DFT results

TaNbSe2S4 (space group P21/m); r²SCAN+rVV10; net magnetization 0.0 Bohr magnetons per atom
Y5Ru3 (space group P63/mcm); r²SCAN (remark: the magnetic order is undecided); net magnetization 0.0 Bohr magnetons per atom
Ta₂SiNS₄ (space group #164); r²SCAN+rVV10; net magnetization 0.0 Bohr magnetons per atom
InRbO₂ (space group #166); r²SCAN; net magnetization 0.0 Bohr magnetons per atom
CoMgSi₂ (space group #63); GGA-PBE; net magnetization 0.0 Bohr magnetons per atom
CuZn (space group P213); GGA-PBEsol; net magnetization 0.0 Bohr magnetons per atom
Tl₂WO₆Te (space group #160); r²SCAN; net magnetization 0.0 Bohr magnetons per atom
Al₂Ga₂Ba (space group #139); r²SCAN; net magnetization 0.0 Bohr magnetons per atom
NbPbSe₂ (space group #187); r²SCAN+rVV10; net magnetization 0.0 Bohr magnetons per atom
BiInBa (space group #156); r²SCAN; net magnetization 0.0 Bohr magnetons per atom
AlY (space group #63); r²SCAN; net magnetization 0.2 Bohr magnetons per atom
KSn2 (space group Imma); r²SCAN; net magnetization 0.0 Bohr magnetons per atom
SnAgF₇ (space group #8); r²SCAN; net magnetization 0.0 Bohr magnetons per atom
CsLuO2 (space group P3121); r²SCAN; net magnetization 0.0 Bohr magnetons per atom
zavaritskite (bismuth oxyfluoride); r²SCAN+rVV10; net magnetization 0.0 Bohr magnetons per atom
BaRh2C (space group P4/mmm); r²SCAN; net magnetization 0.0 Bohr magnetons per atom